Simulation summary

crystal	symmetry	method	result	observed
BaSi₆N₈	Imm2	Boltzmann equation in r²SCAN	proportion of κL due to wave-like phonon tunnelling at 300 K (Boltzmann equation, r2SCAN) 1.38 %; mean relative phonon linewidth at 300 K (r2SCAN) 0.5 %; average lattice thermal conductivity at 300 K from the Boltzmann transport equation with r2SCAN 22.22 W m⁻¹ K⁻¹	-
chalcopyrite ZnGeP2	I-42d	Boltzmann equation in r²SCAN	proportion of κL due to wave-like phonon tunnelling at 300 K (Boltzmann equation, r2SCAN) 1.00 %; κL,max/κL,min (r2SCAN, 300 K) 1; lattice thermal conductivity along the least conductive direction at 300 K (r2SCAN) 41.46 W m⁻¹ K⁻¹; mean relative phonon linewidth at 300 K (r2SCAN) 0.7 %; average lattice thermal conductivity at 300 K from the Boltzmann transport equation with r2SCAN 41.46 W m⁻¹ K⁻¹	thermal conductivity = 36 W/(m K) (chalcopyrite, single crystal)
MnMgTe₂	P-4m2	Boltzmann equation in r²SCAN	proportion of κL due to wave-like phonon tunnelling at 300 K (Boltzmann equation, r2SCAN) 0.40 %; mean relative phonon linewidth at 300 K (BTE, r2SCAN) 1.00 %	-
In₂BaF₈	C2/m	Boltzmann equation in r²SCAN	proportion of κL due to wave-like phonon tunnelling at 300 K (Boltzmann equation, r2SCAN) 17.00 %; κL,max/κL,min at 300 K (r2SCAN, BTE) 1.51; lattice contribution to the thermal conductivity along the least conducting axis at 300 K, calculated by solving the BTE with the r²SCAN functional 2.36 W m⁻¹ K⁻¹; mean relative phonon linewidth at 300 K (BTE, r2SCAN) 4.47 %; average κL (r2SCAN, 300 K) 2.94 W m⁻¹ K⁻¹	-